r2SCAN+rVV10 gives the reaction O-H* + HfCp(OMe)3 → O-Hf(C5H5)(OMe)2* + MeOH (HfCp(OMe)3 = (cyclopentadienyl)trimethoxohafnium) at a full inhibitor layer of (dimethylamino)trimethylsilane (bound by SiMe3(NMe2) + H* → SiC3H9* + C2H7N; 2.5 per nm²), less one molecule per cell, on a-HfO<sub>2</sub> (6.7 OH/nm²) (cell footprint 1.19 nm²) (remark: one patch of a glass that a learned potential made) a shorter of the two reacting H-O distances at the TS of 1.15 Å, a transition-state H-O distance of the reacting pairs, longer of the two of 1.27 Å, a shorter of the two reacting Hf-O distances at the TS of 2.04 Å and a transition-state Hf-O distance of the reacting pairs, longer of the two of 2.17 Å.
transition-state theory on optB88-vdW//r2SCAN+rVV10 predicts that H2 adsorbed on a full inhibitor layer of pivalic acid (bound by tBuCOOH → C5H9O2* + ½ H2; 3.8 per nm²) on bare ruthenium(0001) (A = 1.57 nm², P = 10 Pa) (remark: r2SCAN+rVV10 missed its lab check on layers' densities and losses; a bond of the adsorbed molecule is much longer than in the gas) has a log10(θ) at adsorption-desorption equilibrium for the intact molecule, 250 °C, reactions ignored of -6.4.
transition-state theory on r2SCAN+rVV10 predicts that MoCl5 adsorbed on a full inhibitor layer of butanethiol (bound by BuSH → C4H9S* + ½ H2; 6.1 per nm²), less one molecule per cell, on bare W(110) (1.48 nm² cell) (remark: not checked against measurements; it binds more strongly between the inhibitors; the adsorbed precursor is ionized, so this holds only at about one per cell; the reference layer relaxed to a lower form; with estimated vibrations) has a k<sub>B</sub> T² d ln k<sub>des</sub>/dT for molecular desorption at 400 °C of 2.05 eV, a base-10 logarithm of the Arrhenius A factor for non-dissociative desorption in s⁻¹ at 400 °C of 16.8, a log10 of the first-order rate constant for molecular desorption in s⁻¹ at 250 °C of -2.9, a log10 of the first-order rate constant for molecular desorption in s⁻¹ at 400 °C of 1.5 and a log10 of the first-order rate constant for molecular desorption in s⁻¹ at 550 °C of 4.3.
r2SCAN+rVV10 gives H2 adsorbed on methyl-terminated amorphous SiO<sub>2</sub> (model SiOCH, 2.8 Si-CH<sub>3</sub> nm⁻² and 1.4 OH nm⁻²) with WCl<sub>5</sub> chemisorbed via O-H* + WCl<sub>5</sub> → O-WCl<sub>4</sub>* + HCl (cell footprint 1.45 nm²) (remark: one patch of a glass that a learned potential made; the reference surface relaxed to a lower form; the slab may have a lower form) an adsorption-induced change in cell dipole moment, positive with the positive end outward of 0.00 e Å, a zero-point energy correction to the adsorption energy of 0.03 eV and an entropy change on adsorption (harmonic approximation, 250 °C, 1 bar) of -48 J/(mol K).
transition-state theory on HSE06-D3(BJ)//r2SCAN+rVV10 gives the reaction [C2H4S2]H* + Ru(EtCp)2 → [C2H4S2]Ru(EtCp)* + EtCpH (Ru(EtCp)2 = bis(ethylcyclopentadienyl)ruthenium) at a full inhibitor layer of 1,2-ethanedithiol (bound by ethanedithiol + NH2* → C2H5S2* + NH3; 3.4 per nm²), less one molecule per cell, on amorphous Si<sub>3</sub>N<sub>4</sub> film surface with NH<sub>2</sub> and NH site densities of 4.3 and 4.3 nm⁻², respectively (A = 1.16 nm², P = 10 Pa) (remark: not checked against measurements; a lower path may exist; its edge-sharing tetrahedra may be unusually reactive; one patch of a glass that a learned potential made; the product can fall back, so it assumes a further step that takes 1 s; the reference layer relaxed to a lower form; the slab has a lower form; with estimated vibrations) a log10 of net reaction events per site per second at 150 °C, disregarding competing reactions of -13.2, a log10 of net reaction events per site per second at 250 °C, disregarding competing reactions of -12.8 and a log10 of net reaction events per site per second at 350 °C, disregarding competing reactions of -10.3.
r2SCAN+rVV10 predicts that the reaction InMe3 → InMe2* + Me* (InMe3 = trimethylindium) at a full inhibitor layer of aniline (bound by aniline → C6H6N* + ½ H2; 4.5 per nm²) on clean TiN(100) surface (cell footprint 1.78 nm²) (remark: not checked against measurements) has an E(adsorbed products) − E(separated reactants) of 1.51 eV.
transition-state theory on rev-vdW-DF2//r2SCAN+rVV10 gives RuO4 adsorbed on hydroxylated hexagonal La2O3(0001), with 10.0 OH per nm² (1.20 nm² cell, gas at 10 Pa) (remark: not checked against measurements; an electron probably moves on adsorption; its electronic state is in doubt; the slab has a lower form; the surface has many forms, and lower ones may exist) a log10(θ) at adsorption-desorption equilibrium for the intact molecule, 250 °C, reactions ignored of -5.0.
optB88-vdW//r2SCAN+rVV10 gives the reaction [C2H3O2]* + HfCp(OMe)3 → OMe* + [C2H3O2]Hf(C5H5)(OMe)2* (HfCp(OMe)3 = (cyclopentadienyl)trimethoxohafnium) at a full inhibitor layer of acetic acid (bound by AcOH → C2H3O2* + ½ H2; 6.7 per nm²) on bare copper(111) (cell footprint 1.48 nm²) (remark: not checked against measurements; a product has no bond to the surface, and might desorb; a surface atom is drawn up, over an unknown barrier) an E(adsorbed products) − E(separated reactants) of 0.95 eV.
r2SCAN+rVV10 predicts that the reaction O-H* + Ru(EtCp)2 → O-Ru(EtCp)* + EtCpH (Ru(EtCp)2 = bis(ethylcyclopentadienyl)ruthenium) at a full inhibitor layer of 3-hexyne (bound by hexyne + H* → C6H11*; 2.7 per nm²), less one molecule per cell, on amorphous MoO<sub>3</sub> with 4.1 × 10¹⁴ OH/cm² (model of Mo native oxide) (cell footprint 1.46 nm²) (remark: not checked against measurements; an unconfirmed saddle; one patch of a glass that a learned potential made) has an apparent activation energy relative to the separated reactants of 1.26 eV, an activation energy from the adsorbed state of 2.06 eV and a ΔE‡ shift of the TS level by the inhibitor (inhibited − uninhibited, best site on each) of 1.39 eV.